Computed values

Ba2SrTe3 (P-3m1) by r2SCAN+rVV10 → largest phonon frequency in the Brillouin zone 153 1/cm, highest LO phonon frequency at Γ 153 1/cm, first moment of the normalized phonon density of states 87 1/cm, Debye temperature from the mean phonon frequency 167 K, largest phonon band gap 0 1/cm, vibrational energy at 0 K 16.2 meV/atom